{"formula": "Ti5Ta3C4", "sg": "Cm", "case": "neutral Va_Ta defect (site 1 of 3), 24-atom cell", "xc": "DFT-HSE06", "N(E) within ~0.4 eV of EF [states/eV per atom]": 0.405}